| crystal | symmetry | system | theory | remark | result |
|---|---|---|---|---|---|
| orthorhombic antipolar Hf0.5Zr0.5O2 (space group No. 61, Pbca) containing yttrium on 12.5% of its cation sites and charge-balancing oxygen vacancies on 3.12% of its O sites | - | lattice-matched to the polar phase's (111) plane under 0% biaxial strain, own minimum-energy orientation, cation disorder from a single Hf14Zr14Y4O62 SQS | r2SCAN+rVV10 | - | effective coordination number of O 3.4; mean interatomic distance from O to its bonded neighbors 2.143 Å |
| amorphous indium-zinc oxide (5:1 In:Zn) | - | In atom (neighbours O at 2.12, 2.17, 2.18, 2.26 and 2.31 Å; H at 1.94 Å; nearest metal Zn at 3.22 Å; 1.94 Å from the defect) at interstitial H (charge -1; as H on metal; nearest metals In at 1.9 Å, In at 2.0 Å, In at 2.9 Å, In at 3.1 Å and In at 3.3 Å) | LAK ΔSCF on r2SCAN geometries | not checked against measurements; a learned potential made the glass; usually not the lowest form at this charge; includes a lasting rearrangement of the glass; without the cell's charged background, about 0.2 eV higher per unit of positive charge | In 3d BE shift vs. mean In BE of the defect-free film 0.10 eV |
| wurtzite BeO | P63mc | N migration by the interstitial mechanism, path: the lowest for long-range travel, charge -1 | r2SCAN | a rival form or path lies close; it may have changed its form; not checked against measurements | migration barrier E_m (ε_biaxial = -2%, (001) plane) 1.614 eV |
| pristine AlN(10-10) | - | ordered monolayer of the alcohol C12H26O (R-OH → RO* + H*, R = dodecyl, H* on a surface anion) | optB88-vdW on rev-vdW-DF2 geometries | this kind of calculation missed its lab check | energetically most favorable coverage on a per-molecule basis (out of 2.59, 3.24 and 4.32) 4.32 molecules/nm² |
| bare Ta(110) | - | Cl atom (in ClH2Si; bonded to Si) of the adsorbed product of the step SiH2Cl2 → SiH2Cl* + Cl*, coverage 0.81 per nm² | PBEsol ΔSCF on r2SCAN+rVV10 geometries | not checked against measurements; the product may have lower forms | Cl 2p3/2 binding energy shift relative to Cl bonded to Si in gas-phase SiH2Cl2 (work function of the adsorbate-free surface added) -2.42 eV |
| Zn at the coincidence interface of Mo(110) with Ta-terminated WC-type TaN(0001) | - | one solute atom per 1.05 nm², matched at 15:14 surface cells, rotated by 0.4°, TaN strained by 1.4% and -0.7% | PBEsol | the same calculation in r2SCAN missed its lab check; an idealized interface, with no sites tried inside the TaN | ΔW_sep per solute atom (Rice-Wang), solute on the TaN fracture surface, negative for embrittlement -0.70 eV |
| Si-H bond of SiF3-H broken by aqueous HF2⁻ in the presence of NH4⁺ | - | extra explicit H2O: 3, etchant: 1 mol/L, preassociated, mechanism: associative | PBE0-D3(BJ)/SMD//B3LYP-D4 | this method missed its lab check; the change with temperature is unreliable; rough, as its top isn't a saddle | log₁₀(k_TST/s⁻¹) per bond (80 °C, [preassociated etchant] = 1 M) 6.6 |
| aqueous cleavage of the Si-Br bond of Si(SiH3)3-Br (a cluster model of silicon after a halogen's etch) by HO2⁻ (keeping its O-O bond) | - | plus 3 explicit H2O, etchant conc. 1 M, proceeding associatively | ωB97M-V/SMD//B3LYP-D4 | this method missed its lab check; no saddle was found, so a constrained structure stands in for it | Gibbs free energy change at 25 °C from the separated reactants to transition state 1 (Si-O bond-forming step) 18.0 kJ/mol; Gibbs energy of the Si–Br cleavage transition state (TS2) at 25 °C measured from the reactants at infinite separation -66.7 kJ/mol |
| V_Ga near the interface of Al2O3 with the As-terminated (001) face of In0.5Ga0.5As | - | 5.4 Å toward the In0.5Ga0.5As interior from interface 2, at the lower, As-terminated (001) face of In0.5Ga0.5As against Al2O3, 4 As neighbour shell | r2SCAN | one site in one model; one charge is only metastable; the same calculation in HSE06 missed its lab check | E_t − E_v (-2/-3), In0.5Ga0.5As 0.46 eV |
| Si(110) with an on-top H monolayer (one per top Si) plus an additional 0.8 HF per nm² | - | recoil ejection of F from the surface, topmost F, bonded to 1 surface Si atom, initial velocity along the outward normal, 1.25 nm² supercell, T = 0 K | r2SCAN | this method missed its lab check on differences between elements' cohesive energies | frozen-geometry removal energy E_rem of neutral F 6.07 eV |
| gaseous CH2 | - | name: methylene | binary-encounter-Bethe (BEB) theory on G0W0 levels//ωB97X-D3(BJ) | this method missed its lab check | total electron-impact ionization cross section at the peak 2.90 Å² |
| amorphous In-Ga-Zn oxide (In:Ga:Zn = 1:3:6) | - | O atom (bonded to 2 Ga and 2 Zn; 2.83 Å from the defect) at an O vacancy (charge +2; the missing O was bonded to 1 Ga and 2 Zn; nearest metals Zn at 2.3 Å, Zn at 2.4 Å, Zn at 2.9 Å, Ga at 3.0 Å and Ga at 3.1 Å) | r2SCAN | such values missed their lab check; a learned potential made the glass; includes a lasting rearrangement of the glass; the sign means little, as η is near 1 | ¹⁷O quadrupole coupling C_Q (eQV_zz/h) 4.54 MHz; electric-field-gradient (EFG) asymmetry η 0.90 |